compound, space group, theory, shear modulus μ [GPa], modulus of elasticity [GPa]
Sc3SiS2, Immm, r2SCAN+rVV10, 67, 164
Pd2Be, I4/mmm, DFT (r2SCAN), 70, 186
AgNiPd2O6, Cmmm, DFT (r2SCAN), 61, 167
Li2SrI4, Pnma, r2SCAN+rVV10, 9, 24
RhB12S11O54, P1, r2SCAN+rVV10, 37, 85
Zr3PtC, Pnma, r2SCAN+rVV10, 85, 218
Nd2Co2Al, Immm, DFT (r2SCAN), 24, 66
BaFe2O(PO4)2, Pnma, r2SCAN+U, 36, 93
Rh5Pt2, C2/m, DFT (r2SCAN), 141, 363
Nb4CuSi, P4/mcc, DFT (r2SCAN), 93, 240
In3CrO6, R-3, r2SCAN+U+rVV10, 72, 190
Sr3WN3, P63/m, DFT (r2SCAN), 33, 84
CoPt7N16, R-3, DFT (r2SCAN), 193, 479
La4AsTe3, Cmmm, r2SCAN+rVV10, 32, 82
Hf3C2, Fddd, DFT (r2SCAN), 126, 306
Rh2Si, Pnma, DFT (r2SCAN), 81, 218